DFT results

Within DFT-r2SCAN, a neutral V_Nb center (site 1 of 5) in Nb₁₄ZnSn (P4/mmm, tetragonal) (32-atom cell) is found to have a DOS near E_F (about ±0.4 eV) of 0.986 states/eV per atom.
A neutral S-on-Se antisite (site 3 of 3) in Hf3ZrS5Se3 (P3m1) (36-atom cell) was studied in r2SCAN+D3(BJ)-ATM, where its theoretical widest DOS gap near the Fermi level E_F equals 0.636 eV and its theoretical electronic gap between occupied and empty levels equals 0.636 eV.
Within DFT-PBEsol, Ni₂SiO₄ (dinickel orthosilicate) (Fd3̄m, cubic) is found to have a theoretical bandgap energy of 0.80 eV.
A neutral Hf vacancy (site 2 of 2) in Hf3Rh2NiInAl2 (Cm) (27-atom cell, from the pure elements) was studied in PET-OMat-S (machine-learned potential), where its formation energy E_f equals 2.82 eV.
Within rVV10, PdGeSe₄ (P2/m, monoclinic) is found to have a mean interlayer d-spacing of 5.751 Å.
A neutral Tl-on-P antisite in Pt5TlP (P4/mmm) (28-atom cell) was studied in DFT-r2SCAN, where its mean radial shift ⟨Δr⟩ of the defect's first neighbours (negative if inward) equals 0.187 Å and its maximum atomic displacement in the host lattice equals 0.189 Å.
Within WC, the (010) facet of ZnWO₄ (zinc tungsten oxide) (P2₁/c, monoclinic) (11.7 Å film) (remark: doubtful: the cells may differ in a second way, such as a distortion that only some of them made, so their differences needn't come from the stated change) is found to have a theoretical bandgap energy of 2.39 eV.
Within DFT-PBEsol, the Zr₃Co₂Cu₃ (101̄0) surface (P6̄2m, hexagonal) (5.7 Å film) is found to have a DOS near E_F (about ±0.2 eV) of 0.864 states/eV per atom.
In₃Al₃NP₅ (P3m1, trigonal) was studied in PET-OMat-S (machine-learned potential), where its K_0 equals 76 GPa.
IrRhCoAl3 (P4mm) was studied in DFT-r2SCAN, where its DOS near E_F (about ±0.4 eV) equals 0.216 states/eV per atom, its electron spin polarization in an energy window around E_F equals 33.67 % and its maximum atom-resolved spin moment equals 0.680 μ_B.
A two-dimensional structure of ScPS₄ (scandium thiophosphate) (P1̄, triclinic) (1 layer) was studied in HISS, where its theoretical bandgap energy equals 3.53 eV.
Sr₄Ca₂SSe₃Te₂ (C2/m, monoclinic) was studied in DFT-HSE06, where its volume equals 31.2 A^3/atom.
Zr4MoGa3 (I4/mcm) was studied in DFT-HSE06, where its DOS near E_F (about ±0.4 eV) equals 0.725 states/eV per atom.
Within HISS, the (10-10) surface of YPd2Si (P63/mmc) (3.7 Å film) is found to have a workfunction of 3.52 eV.
Within DFT-HSE06, the (11-20) surface of CoCu3Al6 (P3m1) (8.1 Å film) is found to have a DOS near E_F (about ±0.2 eV) of 0.227 states/eV per atom.
A Pb_Bi center in YNiBi (I4̄m2, tetragonal) (under +2% of biaxial strain in the (001) plane, 1 in 8) was studied in DFT-PBEsol, where its unit-cell edge length a equals 4.609 Å, its lattice parameter c equals 6.332 Å, its average bond length at the dopant site (4 nearest neighbors) equals 2.803 Å and its ΔV_atom/V_atom equals -0.013 %.
NbMoCo₅Pt (P1, triclinic) was studied in PET-OMat-S (machine-learned potential), where its θ_D from elastic constants equals 461.8 K.
A two-dimensional structure of SnZnSe₂ (P6₃mc, hexagonal) (3 layers) was studied in DFT (LDA) (remark: doubtful), where its ionisation energy equals 6.31 eV.
Within r2SCAN+SOC, a neutral In_Pt center (site 2 of 3) in La₂Pt₄InSi₃ (P4̄m2, tetragonal) (30-atom cell) is found to have a DOS near E_F (about ±0.4 eV) of 0.454 states/eV per atom.
Within DFT-PBEsol, Au substituting for Ni in Ni3In (Pm-3m) (1 in 24) is found to have a ΔE_sub of -0.01 eV.
the Ga₂PBi (110) surface (I4̄2d, tetragonal) (8.3 Å film) was studied in DFT-HSE06, where its theoretical bandgap energy equals 1.34 eV.
Within RS-DDH, vanadium replacing Sn in BaLa₂SnO₆ (P2₁/c, monoclinic) (1 in 4) is found to have a theoretical widest DOS gap near the Fermi level E_F of 3.924 eV, a theoretical electronic gap between occupied and empty levels of 3.924 eV, a M_tot per cell of 1 μ_B and a maximum atom-resolved spin moment of 0.855 μ_B.
A Rb_Ba center in Ba₂NiOsO₆ (Fm3̄m, cubic) (1 in 8) was studied in DFT-PBEsol, where its DOS near E_F (about ±0.4 eV) equals 0.554 states/eV per atom, its electron spin polarization in an energy window around E_F equals 27.70 %, its M_tot per cell equals 13.83 μ_B and its maximum atom-resolved spin moment equals 1.582 μ_B.
Within DFT-HSE06, vanadium replacing Zr in cubic magnesium fluorozirconate (1 in 4) is found to have a theoretical electronic gap between occupied and empty levels of 3.475 eV, a M_tot per cell of 1 μ_B and a maximum atom-resolved spin moment of 0.964 μ_B.